Calculated properties

compound; case; theory; remark; initial-state Zn 1s binding-energy shift (relative to its element's mean in the defect-free film) [eV]; initial-state Zn 1s binding-energy shift (relative to the same atom without the defect) [eV]
low-density amorphous InGaZnO4 (5.53 g/cm³); "Zn atom (bonded to 4 O; to 5 O without the defect; 2.25 Å from the defect) at an O vacancy (charge 0; the missing O was bonded to 1 Ga and 3 Zn; nearest metals Zn at 1.7 Å, Ga at 1.8 Å, Zn at 2.2 Å, Zn at 3.3 Å and Zn at 3.5 Å)"; r2SCAN; "not checked against measurements; a learned potential made the glass; with the core hole its sign may differ"; 0.49; 0.35